formula & symmetry & case & method & remark & result \\
\hline
CdSnO2 & P1 & neutral Sn vacancy (site 1 of 3), 24-atom cell & r2SCAN+D3(BJ) & doubtful & net spin moment of the cell 0.149 μB; largest spin moment on one atom 0.065 μB \\
HfSe & I41md & (100) surface, 5.3 Å film & PET-MAD-S 1.6+D3(BJ) (machine-learned potential) & - & surface energy 1.71 J/m2 \\
Ba2GeSe4 & P21/m & P substituting for Se (site 2 of 3), 1 in 16 & r2SCAN & - & lattice constant a 7.099 Å; lattice constant b 7.162 Å; lattice constant c 9.204 Å; mean distance from the doped site to its nearest neighbour 2.274 Å; change in volume per atom 0.183 % \\
BC2V6 & R-3 & - & PET-MAD-S 1.6 (machine-learned potential) & - & shear modulus (Hill average) 103.4 GPa; Young's modulus (Hill average) 264.3 GPa; highest zone-centre vibration of the computed cell 709.7 cm⁻¹; energy of mixing from CV2 and BV2 in the P-3m1 structure 0.804 meV/atom; Poisson's ratio (Hill average) 0.278; longitudinal speed of sound in a polycrystal 7.660 km/s \\
La$_8$P$_3$Se$_5$ & R-3m & point defect $\mathrm{Va_{Se}}^{×}$ (site 3 of 3), calculated in a cell of 32 atoms & r2SCAN & - & mean outward shift of the defect site's first shell of neighbours 0.005 Å; largest shift of a host atom 0.038 Å \\
WC-type ZrTe & - & point defect $\mathrm{Na_{Zr}}$, 1 out of 18 & rev-vdW-DF2 & doubtful: it includes the strain energy of another functional's geometry & substitution energy 1.21 eV \\
Ba4Si3Ge9 & Cm & - & PET-MAD-S 1.6 (machine-learned potential) & - & energy of formation -0.30 eV/atom \\
B3 MgSe & - & - & r2SCAN & - & volume 26.3 Å³/atom \\
Zn$_4$STe$_3$ & I-42m & - & PET-MAD-S 1.6 (machine-learned potential) & - & volume 26.0 Å³/atom \\
Ba2CuPoO6 & Fm-3m & Te substituting for Po, 1 in 4 & MGGAC & - & density of states within about 0.4 eV of the Fermi level 0.264 states/eV per atom \\
manganese tungstate (MnWO4) & Cmcm, No. 63 & - & r2SCAN & not the ground state & calculated widest gap near the Fermi level 2.043 eV; calculated gap between filled and empty levels 2.043 eV \\
Rb$_2$AgCl$_7$ & C2/m & (010) face, film 10.3 angstroms in thickness & HISS & - & calculated smallest direct gap 2.172 eV \\
LuBiO$_4$ & P2/c & - & PBEsol & without LO-TO splitting & top optical phonon 630 cm-1 \\
Bi$_5$SbSe$_3$Te$_6$ & - & point defect $\mathrm{Se_{Te}}^{×}$ (site 4 of 6) in a sheet, calculated in a cell of 30 atoms & HSE06 & doubtful & electron affinity 4.71 eV \\
YS$_2$ & C2/m & - & r2SCAN+SOC & - & mean electron mass 0.44 m_e \\
Y5Ag & P4/mmm & - & MACE-MPA-0 (machine-learned potential) & - & bulk modulus 44 GPa \\